Q: What does PBEsol give for Si$_{2}$GeN$_{4}$ in P2$_{1}$/m (-2% uniaxial strain along [010])?
A: The frequency of the lowest Γ-point optical mode (negative values denote imaginary frequencies) is 137.6 cm^-1.

Q: What does PET-OMAD-S (machine-learned potential) give for ScBN$_{2}$ in Cm?
A: The frequency of the lowest Γ-point optical mode (negative values denote imaginary frequencies) is -387.1 cm^-1.

Task: estimate the rVV10 result for Al$_{2}$NP in P$\bar{6}$m2.
Answer: frequency of the lowest Γ-point optical mode (negative values denote imaginary frequencies) -257.7 cm^-1

Q: What does LDA give for Cu$_{3}$Sn in P6$_{3}$/mmc?
A: The frequency of the lowest Γ-point optical mode (negative values denote imaginary frequencies) is 86.89 cm^-1.

Task: estimate the LDA result for mercury(II) fluoride in P4$_{2}$/mnm (remark: doubtful: it relaxed to a cell whose proportions differ from the given one's by over 8%).
Answer: frequency of the lowest Γ-point optical mode (negative values denote imaginary frequencies) -102.8 cm^-1

Q: What does PBEsol give for Cd2Zn2Se2TeS in P3m1?
A: The frequency of the lowest Γ-point optical mode (negative values denote imaginary frequencies) is 27.46 cm^-1.

Q: What does rigid-ion Morse (force field) give for MgZnO$_{2}$ in Pmc2$_{1}$ (+0.8% uniaxial strain along [100])?
A: The frequency of the lowest Γ-point optical mode (negative values denote imaginary frequencies) is 98.56 cm^-1.

Task: estimate the PET-MAD-S 1.6 (machine-learned potential) result for Ti$_{4}$C$_{3}$N in Pm$\bar{3}$m (+3% uniaxial strain along [001], other dimensions held).
Answer: frequency of the lowest Γ-point optical mode (negative values denote imaginary frequencies) 219.0 cm^-1

Q: What does PBEsol give for Sr2ZnN2 in I4/mmm (-1% biaxial strain in the (001) plane)?
A: The frequency of the lowest Γ-point optical mode (negative values denote imaginary frequencies) is 109.7 cm^-1.

Q: What does MACE-MPA-0 (machine-learned potential) give for niobium subcarbide in P$\bar{3}$m1 (+1% biaxial strain in the (0001) plane, other dimensions held)?
A: The frequency of the lowest Γ-point optical mode (negative values denote imaginary frequencies) is 146.5 cm^-1.

Task: estimate the PET-OMat-S (machine-learned potential) result for GaAlAsSb in R3m (-2% biaxial strain in the (0001) plane).
Answer: frequency of the lowest Γ-point optical mode (negative values denote imaginary frequencies) 50.91 cm^-1

Task: estimate the SevenNet-l3i5 (machine-learned potential) result for In2PAs in Pm.
Answer: frequency of the lowest Γ-point optical mode (negative values denote imaginary frequencies) 45.09 cm^-1

Q: What does GFN1-xTB (tight binding) give for ZrWS$_{4}$ in Pc?
A: The frequency of the lowest Γ-point optical mode (negative values denote imaginary frequencies) is 64.72 cm^-1.

Q: What does PET-OMAD-S (machine-learned potential) give for HfZrC$_{2}$ in P4/mmm?
A: The frequency of the lowest Γ-point optical mode (negative values denote imaginary frequencies) is 162.8 cm^-1.

Task: estimate the PET-OMat-S (machine-learned potential) result for Na$_{4}$CrPtF$_{12}$ in R$\bar{3}$m.
Answer: frequency of the lowest Γ-point optical mode (negative values denote imaginary frequencies) -128.5 cm^-1

Q: What does PBEsol give for HgMgSeTe in R3m (+2.25% shear strain between [11-20] and [0001])?
A: The frequency of the lowest Γ-point optical mode (negative values denote imaginary frequencies) is 29.43 cm^-1.